| compound | system | functional | remark | result |
|---|---|---|---|---|
| reaction Ru(tmm)(CO)3* → Ru(CO)3* + tmm* on Ru(10-15) precovered with 8.9 CO per nm² | 1.69 nm² cell, tmm: trimethylenemethane | r²SCAN+rVV10//rev-vdW-DF2 | the same calculation in rev-vdW-DF2 missed its lab check on clean surfaces' barriers; the saddle has no imaginary mode on a rigid slab | TS energy vs. gas-phase reactant -2.81 eV |
| loss of one H atom from adsorbed H₂O₂ to the Mo(110) surface, leaving OOH* and H*, at a PF₃ precoverage of 3.6 per nm² | periodic surface cell of 1.12 square nanometres | r²SCAN+rVV10//rev-vdW-DF2 | the same calculation in rev-vdW-DF2 missed its lab check on clean surfaces' barriers; only an estimate, as no saddle converged; a reactant or product has no intact minimum | TS energy vs. gas-phase reactant -1.03 eV |
| loss of one H atom from adsorbed CH₃CH₂I to the Ir(111) surface, leaving CH₂CH₂I* and H*, at a CO precoverage of 7.8 per nm² | periodic surface cell of 1.03 square nanometres | RPBE//rev-vdW-DF2 | the barrier may be too high, as the path starts above the reactants' lowest state; the layer rearranges into a higher form than its reference, and a lower one may exist | TS energy vs. gas-phase reactant 3.01 eV; ΔEa,app (covered − clean), with gas-phase reference states 2.88 eV |
| dissociation of adsorbed (CH₃)₂NNH₂ to adsorbed CH₃N(CH₂)NH₂ and H on Rh(111) with 1.9 preadsorbed acetylacetonate ligands per nm² | 1.57 nm² cell, acac: acetylacetonate | rev-vdW-DF2 | this method missed its lab check on clean surfaces' barriers; the barrier may be too high, as the path starts above the reactants' lowest state; any barrier to entering the layer is left out | TS energy vs. gas-phase reactant -0.97 eV |
| *Co(CO)₃(NO) → *Co(CO)₃ + *NO on CoSi(100) (Co/Si-terminated, Si precoverage 13.7 nm⁻²) | periodic surface cell of 1.17 square nanometres | rev-vdW-DF2 | this method missed its lab check on clean surfaces' barriers; the surface itself rearranges | TS energy vs. gas-phase reactant -1.36 eV |
| the reaction HCl* → Cl* + H* on Si-terminated IrSi(011) (axes b < a < c) precovered with 8.9 Cl per nm² | 1.57 nm² cell | r²SCAN+rVV10//rev-vdW-DF2 | the same calculation in rev-vdW-DF2 missed its lab check on clean surfaces' barriers; any barrier to entering the layer is left out | TS energy vs. gas-phase reactant -0.16 eV |
| SiH₃Cl* dissociation into SiH₂Cl* and H* on the Si-terminated (112) surface of tetragonal WSi₂ with 18.5 preadsorbed W atoms per nm² | periodic surface cell of 1.24 square nanometres | r²SCAN+rVV10//rev-vdW-DF2 | the same calculation in rev-vdW-DF2 missed its lab check on clean surfaces' barriers; the surface itself rearranges; the layer rearranges into a higher form than its reference, and a lower one may exist; the layer is metastable; only an estimate, as no saddle converged; a reactant or product has no intact minimum | TS energy vs. gas-phase reactant -2.88 eV |